Computed values

At the r2SCAN+rVV10 level, vacancy-compensated Ga-doped Pca2₁ Hf0.5Zr0.5O2, Ga on 12.5% of cation sites and vacancies on 3.12% of O sites ((001) thin film under +2% biaxial strain, one quasirandom Hf14Zr14Ga4O62 supercell) (remark: the polar phase is strongly distorted) shows a mean Born effective charge of Ga of 3.42 e, a mean Born effective charge of Hf of 5.15 e, a mean Born effective charge of Zr of 5.24 e and a mean Born effective charge of O of -2.57 e.
According to r2SCAN+rVV10, wurtzite GaN with Lu on 8.33% of the cation sites ((0001) film at +1% biaxial strain, one quasi-random Ga44Lu4N48 cell) has a mean Born effective charge of Ga (perpendicular to c) of 2.67 e, a mean Born effective charge of Ga (along c) of 2.78 e, a mean Born effective charge of Lu (perpendicular to c) of 2.80 e, a mean Born effective charge of Lu (along c) of 3.22 e, a mean Born effective charge of N (perpendicular to c) of -2.68 e and a mean Born effective charge of N (along c) of -2.82 e.